Calculated properties

We ran r2SCAN+rVV10 on Pt2Sn3S10 (C2/m) and found that its calculated widest gap near the Fermi level is 1.560 eV and its calculated gap between filled and empty levels is 1.560 eV. When Sn2Cu2Pr (P4/nmm) is calculated with GGA-PBEsol, the density of states within about 0.2 eV of the Fermi level is 1.883 states/eV per atom, the spin polarisation near the Fermi level is 79.69 % and the largest spin moment on one atom is 2.138 μB. When ordered Ba3Mo0.5W1.5O9 (R3) is calculated with HSE, the calculated band gap is 4.67 eV. We ran optPBE-vdW on HfTi2V2N5 (I4/mmm) and found that its density of states within about 0.2 eV of the Fermi level is 0.574 states/eV per atom. We ran r²SCAN on ScCu5Ga7 (Cm) and found that its lattice constant a is 9.820 Å, its lattice constant b is 8.675 Å and its lattice constant c is 9.849 Å. We ran HSE on a film with its surfaces parallel to the (10-10) planes of Pt2Ir (film thickness ~12 Å, {211}-oriented with respect to the parent cubic axes, Ni in place of the outermost Pt) and found that its density of states within about 0.2 eV of the Fermi level is 0.676 states/eV per atom, its spin polarisation near the Fermi level is 1.03 % and its largest spin moment on one atom is 1.461 μB. We ran GGA-PBEsol on the (110) face of Ni2LiSi (Fm-3m) (3.9 Å thick film) and found that its surface energy is 1.33 J/m². We ran HSE on the (0001) face of CrInO3 (R-3) (9.4 Å thick film) and found that its surface energy is 1.13 J/m². When ordered W0.5Mo0.5S0.5Se1.5 (P21/m) is calculated with HSE06+D3, the calculated smallest direct gap is 1.843 eV. When CuCo6Ti5 (Immm) is calculated with HSE (remark: doubtful: it includes the strain energy of another functional's geometry), the formation energy is -0.08 eV per atom. We ran GGA-PBEsol on the point defect Fe_Rh (next to 12 Ir) in Rh3Ir7 (P-1) (1/9 substitution) and found that its substitution energy is -0.10 eV. We ran r²SCAN on the point defect Nb_Cu in T′-CuLa2O4 (I4/mmm) (1/5 substitution) and found that its density of states within about 0.4 eV of the Fermi level is 0.159 states/eV per atom.